Computed values

Calculations on CsCl-type CoTi with GGA-PBE yield a ⟨vF⟩ of 3.317 10⁵ m/s and a largest on-site spin moment of 0.908 μ_B.
Calculations on KNa2Cl3 in Immm with WC (remark: without LO-TO splitting) yield an ω_max(Γ) of 211 1/cm.
Calculations on a neutral Al vacancy in RuCuAl4 in P4/mmm (24-atom cell, from the pure elements) with GGA-PBEsol yield a defect formation energy of 1.6 eV.
Calculations on Sn₂Si₉Ge in Fmm2 with vdW-DF2 (remark: doubtful: it includes the strain energy of another functional's geometry) yield a formation energy referenced to the Fmm2 phases of SnSi₃ and Si₃Ge of 5.379 meV/atom.
With GGA-PBEsol, we obtain for the (110) surface of PtNiAl2 in P4/mmm (10.5 Å film) a near-Fermi-level density of states (DOS, window half-width ≈ 0.2 eV) of 0.408 states/eV per atom.
With PBE+D3(BJ), we obtain for a 2D sheet of Sn₅S₇Se₃ in Cm (layer number N = 1) a formation energy per atom of -0.4 eV atom⁻¹.
Calculations on NbWSe4 in P-6m2 with WC yield a near-Fermi-level density of states (DOS, window half-width ≈ 0.4 eV) of 0.412 states/eV per atom.
Calculations on HfTiNbVO8 in Cm with r²SCAN yield a formation energy per atom of -3.1 eV atom⁻¹.
Calculations on the (100) surface of MgFeF4 in Cmmm (10.0 Å film) with GGA-PBE yield a magnetization M of 0.7 μB per atom.
With GGA-PBEsol, we obtain for a (001)-oriented surface of BiS₂ (bismuth disulfide) in C2/m (film thickness 13.2 Å) an average nearest-neighbor distance of 2.431 Å, a z_max − z_min of the slab's atomic positions of 11.90 Å and a closest atom–atom distance of 2.069 Å.
With r²SCAN, we obtain for neutral zinc on the arsenic site (Zn_As) in ThCr2Si2-type BaZn₂As₂ (simulation box of 25 atoms) a near-Fermi-level density of states (DOS, window half-width ≈ 0.4 eV) of 0.208 states/eV per atom.
With r²SCAN, we obtain for the (110) surface of Heusler LiPd2Ge in Fm-3m (4.2 Å film) a near-Fermi-level density of states (DOS, window half-width ≈ 0.2 eV) of 0.410 states/eV per atom.
With GGA-PBEsol, we obtain for zinc at the cadmium position (Zn_Cd) in Cs₄CdAsP in R3m (substitution level 1/4) a substitution energy E_sub of -0.2 eV.
Calculations on 3R-tungsten disulfide with HSE06@PBE yield a calculated energy gap of 1.5 eV. Experimentally, it has an optical gap of 2.07 eV (3R).
Calculations on a 2D sheet of Bi₃SbSeSTe₄ with revPBE (remark: doubtful) yield an electron affinity of 4.2 eV.
Calculations on a neutral aluminum vacancy (V_Al) (site 4 of 4) in TiTaAl₄ in Amm2 (simulation box of 36 atoms) with rSCAN yield a near-Fermi-level density of states (DOS, window half-width ≈ 0.4 eV) of 0.421 states/eV per atom.
With revPBE, we obtain for the neutral hydrogen interstitial (Hᵢ) in ScInAlN₃ in P3m1 (simulation box of 24 atoms) (remark: doubtful) a net spin magnetisation per cell of 0.114 μ_B and a largest on-site spin moment of 0.013 μ_B.
Calculations on Al4PSbAs2 in I-4 with GGA-PBEsol (remark: doubtful) yield a me* of 0.28 m0.
With r2SCAN+D3(BJ), we obtain for MgCdSn₂Si₄O₁₂ in C2 (remark: doubtful: it includes the strain energy of another functional's geometry) a formation energy referenced to the C2/c phases of CdSnSi₂O₆ and MgSnSi₂O₆ of 7.631 meV/atom.
Calculations on Hf substituting for Sc in LiScCoH5 in P4/nmm (1 in 4) with r²SCAN (remark: doubtful) yield a net spin magnetisation per cell of 1 μ_B.
Calculations on a neutral molybdenum vacancy (V_Mo) in HfZrMo₄ in F-43m (simulation box of 24 atoms) with GGA-PBEsol yield a mean outward displacement of first-shell atoms from the defect site of -0.118 Å and a maximum displacement of a host atom from its unrelaxed position of 0.122 Å.
With GGA-PBEsol, we obtain for a neutral Si-on-C antisite (site 5 of 6) in TaSiC2 in P3m1 (36-atom cell) a near-Fermi-level density of states (DOS, window half-width ≈ 0.4 eV) of 0.310 states/eV per atom.
Calculations on WCu₅ in P6₃22 with EAM (force field) yield a volume of 13 Å^3/atom.
Calculations on hafnium at the zirconium position (Hf_Zr) in ZrV₂ in I4₁/amd (1-in-8 doping, with +2.4% equibiaxial strain parallel to (001)) with AM05 (remark: doubtful: it includes the strain energy of another functional's geometry) yield a substitution energy E_sub of -0.1 eV.